First-principles data

r2SCAN predicts that the complex formed by S substituting for O and a vacant Zn site (S_O–Va_Zn) in zinc(II) oxide (charge -2, Cs symmetry, local vibrational mode: the 2nd highest of 4 found about its light atoms, in a phonon gap) has a share of the mode's kinetic energy (on the defect's S) of 0.58, a share of the mode's kinetic energy (on a Zn 2.23 Å from the defect's S) of 0.12, a share of the mode's kinetic energy (on a Zn 2.24 Å from the defect's S) of 0.10, a share of the mode's kinetic energy (on a Zn 2.26 Å from the defect's S) of 0.02 and an angle of the motion from the c axis (for the defect's S) of 51 degrees.